Calculated properties

[r2SCAN on r2SCAN+rVV10 geometries] bare (111)-oriented platinum surface, surface Pt atom (bonded to 9 Pt, and to O of the adsorbate; 0.1 Å above the adsorbate-free surface's top heavy atom) beside the adsorbed product of the step MoO2Cl2 → MoO2Cl* + Cl*, surface concentration Γ = 0.94 nm⁻² (remark: the program warned about the relaxation's electronic state; the product may have lower forms): Bader atomic charge q(Pt) in the electronic ground state = 0.11 e, Bader charge of Pt with the core hole (hole charge included) = 0.13 e